Relaxed structures from a DFT study of C on As's site next to C on As's site in InGaAs2 (P-4m2); In and Ga in alternate (001) planes (the real alloy is mostly random)

They can include metastable forms, forms that only their symmetry keeps from distorting, and reference structures, such as a clean host or a free molecule. Many lattices were held, and may come from another functional. Learned potentials proposed many of the starting structures, and made any amorphous part.

A supercell with the defect (30 As, 2 C, 16 Ga and 16 In atoms, charge +2), relaxed in r2SCAN:
64
Lattice="8.306 -8.306 0 8.306 8.306 0 0 0 11.8449" pbc="T T T"
In 8.306 -8.27 0.009
In 12.367 -4.156 0.003
In 8.387 0.044 0.025
In 12.438 0.078 0.039
In 4.142 -0.003 0.062
As 8.423 -2.075 1.54
As 8.27 -6.192 1.58
C 4.781 -2.075 1.558
As 12.451 -2.058 1.583
As 4.144 2.068 1.638
As 8.317 2.113 1.605
As 12.494 2.214 1.567
As 8.188 6.241 1.557
C 3.546 -2.019 1.776
Ga 6.402 -2.038 2.864
Ga 10.402 2.122 2.934
Ga 10.187 6.244 2.924
Ga 10.349 -6.206 2.96
Ga 10.43 -2.091 2.979
Ga 14.483 -2.108 2.974
Ga 14.522 2.006 2.953
Ga 6.245 2.081 2.978
As 6.236 -4.14 4.206
As 10.382 -4.156 4.349
As 2.042 -0.003 4.298
As 6.241 -0.017 4.302
As 10.404 0.021 4.299
As 14.527 -0.039 4.347
As 6.222 4.139 4.348
As 10.375 4.186 4.305
In 4.204 -4.103 5.83
In 8.25 -4.134 5.869
In 4.143 0.02 5.878
In 12.446 -0.026 5.926
In 8.331 0.051 5.908
In 4.15 4.144 5.947
In 8.31 4.157 5.931
In 8.308 8.256 5.928
As 8.342 -6.221 7.499
As 4.141 -2.081 7.503
As 8.324 -2.079 7.509
As 12.446 -2.094 7.545
As 4.148 2.06 7.536
As 12.445 2.127 7.47
As 8.328 2.097 7.564
As 8.328 6.203 7.562
Ga 14.536 1.591 8.555
Ga 6.23 -1.684 8.658
Ga 10.384 -2.094 8.926
Ga 2.094 2.051 8.94
Ga 6.222 2.112 8.899
Ga 10.422 2.12 8.945
Ga 6.226 6.141 8.884
Ga 10.403 6.173 8.934
As 10.41 0.011 10.235
As 10.192 -4.174 10.287
As 2.09 -0.059 10.287
As 14.522 -0.097 10.27
As 6.246 0.044 10.339
As 6.232 4.131 10.301
As 10.654 4.176 10.37
In 4.818 -4.083 11.706
In 7.953 -4.12 11.804
In 8.415 4.163 11.829

A supercell with the defect (30 As, 2 C, 16 Ga and 16 In atoms, charge +2), relaxed in HSE06:
64
Lattice="8.306 -8.306 0 8.306 8.306 0 0 0 11.8449" pbc="T T T"
In 8.305 -8.274 0.01
In 12.365 -4.157 0.001
In 8.389 0.043 0.026
In 12.436 0.073 0.039
In 4.14 0.005 0.056
As 8.422 -2.072 1.539
As 8.267 -6.197 1.579
C 4.783 -2.062 1.564
As 12.451 -2.061 1.579
As 4.144 2.07 1.636
As 8.319 2.113 1.6
As 12.495 2.204 1.569
As 8.19 6.238 1.554
C 3.551 -2.015 1.773
Ga 6.402 -2.031 2.869
Ga 10.402 2.119 2.939
Ga 10.191 6.243 2.922
Ga 10.348 -6.206 2.961
Ga 10.429 -2.092 2.977
Ga 14.483 -2.108 2.974
Ga 14.522 2.004 2.959
Ga 6.247 2.085 2.977
As 6.238 -4.138 4.211
As 2.043 -0.004 4.3
As 6.241 -0.01 4.308
As 10.401 0.018 4.304
As 10.376 4.187 4.31
As 10.382 -4.155 4.353
As 14.526 -0.041 4.355
As 6.222 4.141 4.355
In 4.205 -4.107 5.829
In 8.25 -4.138 5.867
In 4.14 0.022 5.877
In 12.44 -0.033 5.926
In 8.33 0.051 5.908
In 4.149 4.142 5.948
In 8.312 4.158 5.931
In 8.311 8.254 5.925
As 8.342 -6.224 7.491
As 4.138 -2.081 7.494
As 8.327 -2.08 7.5
As 12.445 -2.096 7.544
As 4.147 2.06 7.535
As 12.443 2.123 7.462
As 8.33 2.097 7.559
As 8.328 6.204 7.56
Ga 14.536 1.584 8.548
Ga 6.23 -1.672 8.644
Ga 10.382 -2.092 8.928
Ga 2.091 2.055 8.94
Ga 6.224 2.111 8.898
Ga 10.422 2.124 8.943
Ga 6.226 6.14 8.886
Ga 10.404 6.175 8.935
As 10.41 0.015 10.239
As 10.187 -4.171 10.292
As 2.087 -0.056 10.29
As 14.521 -0.097 10.275
As 6.248 0.044 10.342
As 6.231 4.13 10.306
As 10.656 4.178 10.373
In 4.813 -4.099 11.713
In 7.957 -4.121 11.816
In 8.413 4.162 11.827

A supercell with the defect (30 As, 2 C, 16 Ga and 16 In atoms, charge +2), relaxed in PBEsol:
64
Lattice="8.306 -8.306 0 8.306 8.306 0 0 0 11.8449" pbc="T T T"
In 8.304 -8.266 0.001
In 12.366 -4.156 0.002
In 8.394 0.05 0.025
In 12.439 0.084 0.034
In 4.139 -0.003 0.065
C 4.781 -2.09 1.543
As 8.428 -2.067 1.542
As 8.269 -6.192 1.581
As 12.449 -2.053 1.58
As 4.145 2.073 1.643
As 8.321 2.119 1.606
As 12.498 2.224 1.561
As 8.184 6.246 1.552
C 3.538 -2.011 1.771
Ga 6.393 -2.042 2.85
Ga 10.408 2.121 2.934
Ga 10.191 6.25 2.914
Ga 10.351 -6.205 2.963
Ga 10.432 -2.09 2.985
Ga 14.481 -2.113 2.972
Ga 14.519 1.992 2.953
Ga 6.249 2.074 2.979
As 6.237 -4.146 4.194
As 2.039 -0.004 4.3
As 6.241 -0.024 4.301
As 10.407 0.023 4.303
As 6.222 4.136 4.347
As 10.376 4.191 4.301
As 10.382 -4.155 4.353
As 14.524 -0.048 4.353
In 4.208 -4.098 5.821
In 8.245 -4.13 5.866
In 4.144 0.02 5.879
In 8.328 0.047 5.909
In 12.445 -0.025 5.936
In 4.152 4.143 5.947
In 8.311 4.157 5.926
In 8.306 8.256 5.932
As 8.347 -6.217 7.493
As 4.137 -2.081 7.5
As 8.325 -2.08 7.51
As 12.446 -2.096 7.546
As 4.15 2.06 7.535
As 12.44 2.135 7.463
As 8.328 2.098 7.56
As 8.327 6.2 7.561
Ga 14.536 1.581 8.544
Ga 6.226 -1.697 8.674
Ga 10.383 -2.096 8.927
Ga 2.098 2.047 8.939
Ga 6.223 2.104 8.899
Ga 10.421 2.128 8.944
Ga 6.226 6.131 8.882
Ga 10.401 6.163 8.933
As 10.412 0.014 10.23
As 10.191 -4.176 10.288
As 2.09 -0.065 10.283
As 14.521 -0.11 10.266
As 6.249 0.046 10.349
As 6.232 4.125 10.303
As 10.661 4.177 10.38
In 4.828 -4.041 11.727
In 7.964 -4.114 11.814
In 8.415 4.167 11.825

A supercell with the defect (30 As, 2 C, 16 Ga and 16 In atoms, charge +2), relaxed in RPBE:
64
Lattice="8.306 -8.306 0 8.306 8.306 0 0 0 11.8449" pbc="T T T"
In 8.308 -8.247 0.011
In 12.369 -4.155 0.008
In 8.397 0.047 0.03
In 4.129 -0.024 0.074
In 12.428 0.099 0.05
C 4.781 -2.118 1.495
As 8.436 -2.094 1.517
As 12.496 2.27 1.529
As 8.266 -6.155 1.563
As 12.451 -2.05 1.582
As 4.143 2.065 1.639
As 8.318 2.116 1.612
As 8.181 6.254 1.554
C 3.544 -2.025 1.75
Ga 6.402 -2.054 2.835
Ga 14.512 1.994 2.929
Ga 10.414 2.131 2.927
Ga 10.189 6.249 2.919
Ga 10.347 -6.197 2.957
Ga 10.432 -2.096 2.985
Ga 14.48 -2.113 2.981
Ga 6.243 2.067 2.984
As 6.235 -4.15 4.185
As 2.041 0.001 4.3
As 6.236 -0.041 4.297
As 10.407 0.026 4.298
As 14.523 -0.036 4.347
As 6.223 4.13 4.349
As 10.376 4.193 4.306
As 10.382 -4.155 4.359
In 4.212 -4.076 5.819
In 8.238 -4.127 5.866
In 4.146 0.012 5.889
In 8.324 0.04 5.913
In 12.446 -0.003 5.942
In 8.31 4.155 5.936
In 8.304 8.281 5.937
In 4.155 4.147 5.954
As 8.348 -6.198 7.514
As 4.14 -2.086 7.524
As 8.32 -2.091 7.524
As 12.452 -2.086 7.545
As 4.157 2.057 7.538
As 12.446 2.164 7.473
As 8.327 2.09 7.568
As 8.319 6.21 7.558
Ga 14.535 1.619 8.582
Ga 6.229 -1.782 8.74
Ga 10.39 -2.101 8.922
Ga 2.108 2.039 8.943
Ga 6.225 2.081 8.91
Ga 10.422 2.125 8.945
Ga 6.227 6.138 8.894
Ga 10.388 6.154 8.929
As 10.414 0.009 10.227
As 10.205 -4.179 10.281
As 2.087 -0.073 10.281
As 14.515 -0.097 10.286
As 6.237 4.116 10.307
As 6.243 0.018 10.362
As 10.658 4.172 10.379
In 4.853 -4.046 11.613
In 7.938 -4.11 11.73
In 8.417 4.169 11.837
